Calculations on the etch reaction AgCl(s) + C2H6(g) → Ag(C2H5)(g) + HCl(g) of bulk crystalline AgCl (space group Fm-3m) with rev-vdW-DF2//r²SCAN+rVV10 (remark: only r2SCAN+rVV10 has a lab check's verdict) yield an overall reaction energy per atom removed of 3.34 eV.